Simulation summary

| Formula | System | Theory | Remark | Result |
|---|---|---|---|---|
| bare MgO(100) | F atom (in FN; bonded to N, and to Mg of the surface) of reacted NF3 (split into FN (on Mg and O) and 2 × F (on Mg)), coverage 0.71 per nm² | HSE06 ΔSCF on r2SCAN+rVV10 geometries | not checked against measurements; other products may be lower; less sure, as electrons probably drifted into a level that the hole pulls down | core-level F 1s binding-energy shift (relative to F bonded to N in gaseous NF3) -5.31 eV |
| monoclinic HfO2(-111) hydroxylated to 2.3 bridged and 2.3 terminal OH groups/nm² | F atom (bonded to C; F-C 1.36 Å; one of 4 alike) of intact adsorbed hexafluorobutadiene, θ = 0.76 nm⁻² | HSE06 ΔSCF on r2SCAN+rVV10 geometries | not checked against measurements; a bond of the surface opens | core-level F 1s binding-energy shift (relative to F bonded to C in gaseous C4F6, a mean over 4 such atoms) -2.60 eV |
| beta-Si3N4 (0001) (clean surface) | F atom (in C2F3; bonded to C; F-C 1.37 Å; one of 2 alike) of reacted hexafluorobutadiene (split into C2F3 (on N and Si), C2F2 (on N and Si) and F (on Si)), θ = 0.67 nm⁻² | r2SCAN ΔSCF on r2SCAN+rVV10 geometries | not checked against measurements; the surface is metastable, as it has a lower form; other products may be lower; less sure, as electrons probably drifted into a level that the hole pulls down | core-level F 1s binding-energy shift (relative to F bonded to C in gaseous C4F6, F-C 1.31 Å) -2.68 eV; final-state (screening) part of the F 1s shift (relative to F bonded to C in gaseous C4F6, F-C 1.31 Å) -1.61 eV |
| bare alpha-Al2O3 (0001) | F atom (bonded to C, and to Al of the surface) of intact adsorbed CH2F2, θ = 0.73 nm⁻² | HSE06 ΔSCF on r2SCAN+rVV10 geometries | not checked against measurements | core-level F 1s binding-energy shift (relative to F bonded to C in gaseous CH2F2) 0.17 eV |